Calculated properties

r2SCAN meta-GGA predicts that the (100) surface of Co₄PtNi₈ (C2/m) (thickness t = 3.9 Å) has a mean distance to the nearest neighbour of 2.371 Å, a distance between the film's outermost nuclei of 3.376 Å and a shortest distance between two atoms of 2.267 Å.